First-principles data

When a Cl atom (bonded to 3 Ru of the surface) of the adsorbed product of the step WCl5 → WCl4* + Cl* on clean Ru(0001) surface (coverage 0.99 × 10¹⁴ cm⁻²) is calculated with PBEsol ΔSCF on r2SCAN+rVV10 geometries (remark: not checked against measurements; the product may have lower forms), the core-level Cl 2p3/2 binding-energy shift (relative to Cl bonded to H in gaseous HCl, after adding the adsorbate-free surface's work function) is -3.24 eV.